First-principles data

We ran B2GP-PLYP-D3(BJ)//ωB97X-D3(BJ) on the gas-phase dissociative ionization e⁻ + Ni(acac)2 → Ni(acac) + acac⁺ (rearranged) + 2 e⁻ (acac: acetylacetonato) (remark: not checked against measurements; a ground state's spin is unsure) and found that its thermodynamic threshold energy at 0 K is 11.56 eV.

We ran r2SCAN-D4//ωB97X-D3(BJ) on the gas-phase ion-pair dissociation e⁻ + SnCl₃Br → SnCl₃⁺ + Br⁻ + e⁻ (remark: not checked against measurements) and found that its thermodynamic threshold energy at 0 K is 8.42 eV.

We ran PBE0-D3(BJ)//ωB97X-D3(BJ) on the gas-phase dissociative electron attachment e⁻ + Mo(NtBu)2Me2 → Mo(NtBu)Me2 + NtBu⁻ (remark: not checked against measurements; the double hybrid and the other functionals disagree) and found that its thermodynamic threshold energy at 0 K is 4.74 eV.

We ran r2SCAN-D4//ωB97X-D3(BJ) on dissociative ionization of gaseous SnHBr₂ into SnHBr + Br⁺ + 2 e⁻ by electron impact (remark: not checked against measurements) and found that its thermodynamic threshold energy at 0 K is 13.97 eV.

When gas-phase negative ion formation via e⁻ + ZrH₂Cl → ZrH₂⁻ + Cl is calculated with PBE0-D3(BJ)//ωB97X-D3(BJ) (remark: not checked against measurements; a structure keeps a stray imaginary mode), the thermodynamic threshold energy at 0 K is 4.64 eV.

We ran B2GP-PLYP-D3(BJ)//ωB97X-D3(BJ) on dissociative ionization of gaseous SnBrI into SnBr + I⁺ + 2 e⁻ by electron impact (remark: not checked against measurements) and found that its thermodynamic threshold energy at 0 K is 13.01 eV.

We ran PBE0-D3(BJ)//ωB97X-D3(BJ) on dissociative ionization of gas-phase NbO₂Cl by electron impact to give NbO₂⁺ + Cl + 2e⁻ (remark: not checked against measurements) and found that its thermodynamic threshold energy at 0 K is 12.56 eV.

When the gas-phase dissociative electron attachment e⁻ + MoO2(acac)2 → MoO(acac)2 + O⁻ (acac: acetylacetonato) is calculated with PBE0-D3(BJ)//ωB97X-D3(BJ) (remark: not checked against measurements), the thermodynamic threshold energy at 0 K is 3.88 eV.

We ran ωB97M-V//ωB97X-D3(BJ) on the gas-phase ion-pair formation e⁻ + GaH(NMe2)2 → GaH(NMe2)⁺ + NMe2⁻ + e⁻ (remark: not checked against measurements) and found that its thermodynamic threshold energy at 0 K is 9.25 eV.

We ran PBE0-D3(BJ)//ωB97X-D3(BJ) on the gas-phase ion-pair formation e⁻ + Si(NMe2)3(OiPr) → Si(NMe2)3⁺ + OiPr⁻ + e⁻ (remark: not checked against measurements) and found that its thermodynamic threshold energy at 0 K is 8.33 eV.

We ran B2GP-PLYP-D3(BJ)//ωB97X-D3(BJ) on Co(CO)₂⁻ formation from gaseous Co(CO)₃ by electron-induced dipolar dissociation with loss of CO⁺ (remark: not checked against measurements; spin-contaminated; a ground state's spin is unsure) and found that its thermodynamic threshold energy at 0 K is 14.80 eV.

When the gas-phase ion-pair formation e⁻ + IrMeF2 → IrMeF⁺ (rearranged) + F⁻ + e⁻ is calculated with ωB97M-V//ωB97X-D3(BJ) (remark: not checked against measurements), the thermodynamic threshold energy at 0 K is 9.89 eV.

When the gas-phase ion-pair formation e⁻ + SiCl(OMe)3 → Si(OMe)3⁺ + Cl⁻ + e⁻ is calculated with ωB97M-V//ωB97X-D3(BJ) (remark: not checked against measurements), the thermodynamic threshold energy at 0 K is 7.63 eV.

When gas-phase IrO⁺ production via e⁻ + IrO(OH) → IrO⁺ + OH + 2e⁻ is calculated with PBE0-D3(BJ)//ωB97X-D3(BJ) (remark: not checked against measurements), the thermodynamic threshold energy at 0 K is 13.59 eV.

When gas-phase negative ion formation via e⁻ + MnH(CO)₃ → Mn(CO)₃⁻ + H is calculated with ωB97M-V//ωB97X-D3(BJ) (remark: not checked against measurements; a ground state's spin is unsure; spin-contaminated), the thermodynamic threshold energy at 0 K is 1.49 eV.

We ran ωB97M-V//ωB97X-D3(BJ) on electron-impact dissociative attachment of AlFCl₂ gas forming AlFCl and Cl⁻ (remark: not checked against measurements) and found that its thermodynamic threshold energy at 0 K is 1.44 eV.

When the gas-phase dissociative electron attachment e⁻ + ReO2(NMe2) → ReO(NMe2) + O⁻ is calculated with CCSD(T)//ωB97X-D3(BJ) (remark: not checked against measurements; some of this molecule's thresholds have a large triples correction), the thermodynamic threshold energy at 0 K is 5.97 eV.

We ran ωB97M-V//ωB97X-D3(BJ) on the gas-phase dissociative ionization e⁻ + i-C3F7I → CF3CICF3⁺ + F + 2 e⁻ (parent molecule: heptafluoro-2-iodopropane) and found that its thermodynamic threshold energy at 0 K is 13.73 eV.

We ran B2GP-PLYP-D3(BJ)//ωB97X-D3(BJ) on the gas-phase dissociative ionization e⁻ + BH2(NMe2) → BH(NMe2)⁺ + H + 2 e⁻ (remark: not checked against measurements) and found that its thermodynamic threshold energy at 0 K is 10.76 eV.

We ran PBE0-D3(BJ)//ωB97X-D3(BJ) on dissociative ionization of gas-phase SnBr₂I by electron impact to give SnBr₂⁺ + I + 2e⁻ (remark: not checked against measurements) and found that its thermodynamic threshold energy at 0 K is 10.38 eV.

We ran PBE0-D3(BJ)//ωB97X-D3(BJ) on the gas-phase dissociative ionization e⁻ + Sn(iPr) → Sn + iPr⁺ + 2 e⁻ (remark: not checked against measurements; an atom's spin-orbit lowering may be too small) and found that its thermodynamic threshold energy at 0 K is 9.17 eV.

We ran ωB97M-V//ωB97X-D3(BJ) on the gas-phase dissociative ionization e⁻ + Mo(NtBu)H → MoH + NtBu⁺ (rearranged) + 2 e⁻ (remark: not checked against measurements; unsure, as CCSD(T) disagrees) and found that its thermodynamic threshold energy at 0 K is 9.98 eV.

We ran B2GP-PLYP-D3(BJ)//ωB97X-D3(BJ) on the gas-phase dissociative ionization e⁻ + Al(tBu) → Al + tBu⁺ + 2 e⁻ (remark: not checked against measurements) and found that its thermodynamic threshold energy at 0 K is 9.15 eV.

We ran PBE0-D3(BJ)//ωB97X-D3(BJ) on gas-phase IrI(CO)₂⁺ production via e⁻ + IrI(CO)₃ → IrI(CO)₂⁺ + CO + 2e⁻ (remark: not checked against measurements) and found that its thermodynamic threshold energy at 0 K is 10.63 eV.

We ran ωB97M-V//ωB97X-D3(BJ) on electron-impact dissociative attachment of CH₂FCH₂ gas forming C₂H₃F and H⁻ (parent molecule: 2-fluoroethyl radical) (remark: not checked against measurements) and found that its thermodynamic threshold energy at 0 K is 0.60 eV.

When the gas-phase ion-pair formation e⁻ + As(OMe)2 → As(OMe)⁻ + OCH3⁺ (rearranged) + e⁻ is calculated with PBE0-D3(BJ)//ωB97X-D3(BJ) (remark: not checked against measurements), the thermodynamic threshold energy at 0 K is 9.40 eV.

When the gas-phase ion-pair formation e⁻ + SiMeCl3 → SiMeCl2⁺ + Cl⁻ + e⁻ is calculated with CCSD(T)//ωB97X-D3(BJ) (remark: not checked against measurements), the thermodynamic threshold energy at 0 K is 8.54 eV.

When the gas-phase dissociative electron attachment e⁻ + nacnac → CH3NCCHC(CH3)NCH3⁻ + CH3 (parent molecule: the neutral radical of the N,N'-dimethyl-2,4-pentanediiminato ligand) is calculated with PBE0-D3(BJ)//ωB97X-D3(BJ) (remark: not checked against measurements), the thermodynamic threshold energy at 0 K is 1.60 eV.

We ran CCSD(T)//ωB97X-D3(BJ) on the gas-phase dissociative electron attachment e⁻ + nBu → CH3CH2CH2CH + H⁻ (parent molecule: butyl radical) (remark: not checked against measurements; a ground state's spin is unsure) and found that its thermodynamic threshold energy at 0 K is 3.86 eV.

We ran r2SCAN-D4//ωB97X-D3(BJ) on gas-phase InCl₂⁺ production via e⁻ + InCl₂(OH) → InCl₂⁺ + OH + 2e⁻ (remark: not checked against measurements) and found that its thermodynamic threshold energy at 0 K is 11.56 eV.

When gas-phase negative ion formation via e⁻ + YCl₃(CO) → YCl₂(CO)⁻ + Cl is calculated with B2GP-PLYP-D3(BJ)//ωB97X-D3(BJ) (remark: not checked against measurements), the thermodynamic threshold energy at 0 K is 3.90 eV.

We ran PBE0-D3(BJ)//ωB97X-D3(BJ) on the gas-phase ion-pair formation e⁻ + Zn(OH)(hfac) → Zn(OH)⁺ + hfac⁻ + e⁻ (hfac: hexafluoroacetylacetonato) (remark: not checked against measurements) and found that its thermodynamic threshold energy at 0 K is 8.92 eV.